DFT results

rev-vdW-DF2 run on solid Mg(thf)(C5H5)2, molecular crystal, space group C2/c, 2 formula units per primitive cell finished: mean Mg-O bond length = 2.088 Å, mean Mg-C bond length = 2.436 Å, shortest intermolecular C-H contact = 2.62 Å, shortest intermolecular H-H contact = 2.22 Å, shortest intermolecular C-C contact = 3.51 Å